{"compound": "the gas-phase dissociative ionization e⁻ + AsCl3 → AsCl2 + Cl⁺ + 2 e⁻", "method": "B2GP-PLYP-D3(BJ)//ωB97X-D3(BJ)", "remark": "not checked against measurements", "thermochemical threshold energy at 0 K [eV]": 15.99}
{"compound": "gas-phase ion-pair formation e⁻ + GeH2(iBu) → GeH2⁻ + iBu⁺ (rearranged) + e⁻", "method": "ωB97M-V//ωB97X-D3(BJ)", "remark": "not checked against measurements", "thermochemical threshold energy at 0 K [eV]": 7.34}
{"compound": "electron-impact cracking of Se(CF3)2 gas to Se(CF3)⁺ + CF3 + 2e⁻", "method": "PBE0-D3(BJ)//ωB97X-D3(BJ)", "remark": "not checked against measurements", "thermochemical threshold energy at 0 K [eV]": 12.47}
{"compound": "gas-phase dissociative ionization e⁻ + BCl(NMe2) → BCl + NMe2⁺ + 2 e⁻", "method": "B2GP-PLYP-D3(BJ)//ωB97X-D3(BJ)", "remark": "not checked against measurements; a ground state's spin is unsure; the ion is taken intact, though it has a lower isomer", "thermochemical threshold energy at 0 K [eV]": 12.60}
{"compound": "the gas-phase ion-pair formation e⁻ + NbF2Cl2 → NbFCl2⁺ + F⁻ + e⁻", "method": "ωB97M-V//ωB97X-D3(BJ)", "remark": "not checked against measurements", "thermochemical threshold energy at 0 K [eV]": 10.48}
{"compound": "gas-phase dissociative electron attachment e⁻ + i-C3F7CN → i-C3F7⁻ + CN", "system": "parent molecule: heptafluoroisobutyronitrile", "method": "ωB97M-V//ωB97X-D3(BJ)", "remark": "not checked against measurements", "thermochemical threshold energy at 0 K [eV]": 2.33}
{"compound": "dissociative electron attachment to gas-phase CF3CH2CHF2 forming CF3⁻ and CHF2CH2", "system": "parent molecule: 1,1,1,3,3-pentafluoropropane", "method": "B2GP-PLYP-D3(BJ)//ωB97X-D3(BJ)", "remark": "not checked against measurements", "thermochemical threshold energy at 0 K [eV]": 2.48}
{"compound": "electron-impact fragmentation of AlH(AsH3) gas into the cation Al(AsH3)⁺ and the atomic anion H⁻", "method": "CCSD(T)//ωB97X-D3(BJ)", "remark": "not checked against measurements; the neutral has a lower form", "thermochemical threshold energy at 0 K [eV]": 7.73}
{"compound": "the gas-phase dissociative electron attachment e⁻ + SbCl2Br → SbClBr⁻ + Cl", "method": "ωB97M-V//ωB97X-D3(BJ)", "remark": "not checked against measurements; a ground state's spin is unsure", "thermochemical threshold energy at 0 K [eV]": 1.42}
{"compound": "SF4⁺ + O + 2e⁻ channel in electron ionization of gaseous SOF4", "method": "PBE0-D3(BJ)//ωB97X-D3(BJ)", "remark": "not checked against measurements", "thermochemical threshold energy at 0 K [eV]": 15.20}
{"compound": "electron-impact cracking of ZnCl(NH2) gas to ZnCl⁺ + NH2 + 2e⁻", "method": "ωB97M-V//ωB97X-D3(BJ)", "remark": "not checked against measurements", "thermochemical threshold energy at 0 K [eV]": 12.39}
{"compound": "gas-phase dissociative ionization e⁻ + SiH3(NHMe) → SiH3⁺ + NHMe + 2 e⁻", "method": "ωB97M-V//ωB97X-D3(BJ)", "remark": "not checked against measurements", "thermochemical threshold energy at 0 K [eV]": 12.08}
{"compound": "gas-phase dissociative electron attachment e⁻ + TiCl3(StBu) → TiCl3⁻ + StBu", "method": "PBE0-D3(BJ)//ωB97X-D3(BJ)", "remark": "not checked against measurements", "thermochemical threshold energy at 0 K [eV]": 0.67}
{"compound": "gas-phase DEA reaction IrCl(PF3)2 + e⁻ → Ir(PF3)2⁻ + Cl", "method": "B2GP-PLYP-D3(BJ)//ωB97X-D3(BJ)", "remark": "not checked against measurements", "thermochemical threshold energy at 0 K [eV]": 1.52}
{"compound": "gas-phase dissociative electron attachment e⁻ + iPrCpH → C7H9 (SMILES C[CH]C1=CC=CC1) + CH3⁻", "system": "parent molecule: 1-isopropylcyclopentadiene", "method": "PBE0-D3(BJ)//ωB97X-D3(BJ)", "remark": "not checked against measurements", "thermochemical threshold energy at 0 K [eV]": 2.76}
{"compound": "gas-phase dissociative electron attachment e⁻ + GaCl2(OiPr) → GaCl2 + OiPr⁻", "method": "PBE0-D3(BJ)//ωB97X-D3(BJ)", "remark": "not checked against measurements", "thermochemical threshold energy at 0 K [eV]": 1.90}